K2Po (potassium polonide) (Fm-3m, #225), (111) facet, 4.8 Å thick layer
functional: WC
remark: doubtful: it includes the strain energy of another functional's geometry
surface energy per unit area: 0.14 J/m²

Hf2PtGa2 (C2/m), (001) surface, 8.6 Å film
functional: optB88-vdW
remark: doubtful: it includes the strain energy of another functional's geometry
surface energy per unit area: 1.84 J/m²

BaCuBiAs (P4/nmm, #129), (100) facet, 8.7 Å thick layer
functional: SevenNet-0 (machine-learned potential)
surface energy per unit area: 0.32 J/m²

MnFe2F8 (I-42m, #121), (101) facet, 13.0 Å thick layer
functional: PBEsol
remark: not the ground state
surface energy per unit area: 0.29 J/m²

Ni8Sb (I4/mmm), (001) surface, 7.2 Å film
functional: PET-OMat-S (machine-learned potential)
surface energy per unit area: 1.96 J/m²

HgZn2S3 (R3m, #160), (11-20) facet, 3.9 Å thick layer
functional: SevenNet-0 (machine-learned potential)
surface energy per unit area: 0.19 J/m²

YWO4 (C2/c), (010) surface, 16.4 Å film
functional: HISS
remark: doubtful: it includes the strain energy of another functional's geometry
surface energy per unit area: 0.54 J/m²

PdAgF4 (P21/c, #14), (001) facet, 11.2 Å thick layer
functional: HSE06
remark: doubtful: it includes the strain energy of another functional's geometry
surface energy per unit area: 0.18 J/m²

YRh2Ga2 (P4/nmm), (100) surface, 4.2 Å film
functional: LDA
remark: doubtful: it includes the strain energy of another functional's geometry
surface energy per unit area: 1.61 J/m²

TiMnSb (P4/nmm, #129), (100) facet, 10.2 Å thick layer
functional: MS-PBEl
remark: doubtful: it includes the strain energy of another functional's geometry
surface energy per unit area: 1.46 J/m²

LaSc5Zn4 (P4/mmm, #123), (110) facet, 9.4 Å thick layer
functional: BEEF-vdW
remark: doubtful: it includes the strain energy of another functional's geometry
surface energy per unit area: 1.18 J/m²

CuGePS (R3m, #160), (11-20) facet, 5.6 Å thick layer
functional: HISS
remark: doubtful: it includes the strain energy of another functional's geometry
surface energy per unit area: 0.78 J/m²